| Compound | Symmetry | Method | Calculated min. direct gap [eV] |
|---|---|---|---|
| Li3TaTe4 | P-43m | DD-RSH-CAM | 3.589 |